Simulation summary

Crystal & Case & Functional & Remark & out-of-plane IR intensity per cell [km/mol] \\
\hline
NH2/H-terminated AlN(10-10) (one NH2 on each surface Al, one H on each surface N) & band of the rock of CH3 bonded to Si (mixed with the antisymmetric Si-C stretch of CH3 bonded to Si; the 3rd highest in wavenumber of 3 such; one mode per cell) at the reacting site after the step N-H* + SiMe3(NMe2) → N-SiMe3* + HNMe2, slab model with a cell area of 0.9 nm² & r2SCAN+rVV10 & not checked against measurements; the product may have lower forms & 0.0 \\